Hf3TiRh2 in P4mm
functional: GGA-PBEsol
mean atomic volume: 17.4 Å^3/atom

hexagonal Ru2Co intermetallic in P6_3/mmc, no. 194
functional: r²SCAN
calculated band gap: 0.00 eV